Computed values

1. tetragonal HfZn [P4/nmm]: PBEsol formation enthalpy -0.16 eV atom⁻¹
2. orthorhombic Ba2FeO3 [Immm]: HSE06 (remark: doubtful) calculated band gap E_g 1.20 eV
3. hexagonal Te2Se [P6_3mc], +3% uniaxial strain along [1-100]: LDA (remark: doubtful: the gap is so narrow that the bands may be crossed or inverted) calculated smallest valence-to-conduction band gap at the same k-point 0.274 eV
4. Al3Ru2 [P-3m1]: TM calculated band gap E_g 0.00 eV
5. triclinic Mg4Sb5As3 [P1]: PBEsol (remark: doubtful) total (electronic + ionic) dielectric constant 12.5
6. tetragonal HfZnIn2 [P4/mmm]: optB86b-vdW lowest zone-centre optic mode frequency (negative when imaginary) 99.85 cm⁻¹
7. trigonal Co2Al2Si [P-3m1], +1% uniaxial strain along [0001]: HISS calculated band gap E_g 0.00 eV
8. trigonal Hf2Ti2SSe7 [P3m1], +1% biaxial strain in the (0001) plane: rVV10 (remark: without LO-TO splitting) highest Γ-point phonon frequency 297 cm⁻¹
9. rhombohedral NaNbS3 [R-3]: HSE06 calculated band gap E_g 2.11 eV
10. cubic Cs2LaAgBr6 [Fm-3m]: PBEsol C44 5.91 GPa, Poisson's ratio ν_H in the Hill approximation 0.361, v_L (polycrystal) 2.776 km s⁻¹, shear sound speed (polycrystalline) 1.295 km s⁻¹, Θ_D (elastic) 131.0 K
11. tetragonal Sc2GaAlN4 [P4/mmm], at 4.5 GPa: optB88-vdW calculated band gap E_g 0.30 eV
12. triclinic PtSe2Cl6 [P-1]: PET-OMat-S+D3(BJ) (machine-learned potential) lowest zone-centre optic mode frequency (negative when imaginary) 38.07 cm⁻¹